[HSE06-D3(BJ)] SiO2(101) (α-cristobalite, 4.9 single silanols/nm²), band of the O-H stretch of weakly hydrogen-bonded OH bonded to Si (the lower in wavenumber of 2 such; 2 modes per cell) at the reacting site before the step O-H* + HfI4 → O-HfI3* + HI, 1.6 nm² supercell (remark: such values missed their lab check in r2SCAN+rVV10): harmonic band position averaged over modes with intensities as weights = 3777 1/cm